First-principles data

## Ag7CuMg8Sb8 (space group C2), temperature: 200
r²SCAN+rVV10 results
maximum directional lattice thermal conductivity at 200 K from the Boltzmann transport equation with r2SCAN: 0.86 W/(m·K)
r2SCAN-BTE orientationally averaged lattice thermal conductivity at 200 K in the isotopically pure limit: 0.81 W/(m·K)
four-phonon scattering fraction for heat-carrying modes at 200 K from the Boltzmann transport equation with r2SCAN: 15.8 %
mean free path above which phonons carry half of the heat at 200 K (Boltzmann transport, r²SCAN): 25.3 nm
lattice thermal conductivity κ_a at 200 K from r2SCAN BTE calculations: 0.77 W/(m·K)
BTE-calculated b-direction phonon thermal conductivity κ_ph at 200 K in r2SCAN: 0.86 W/(m·K)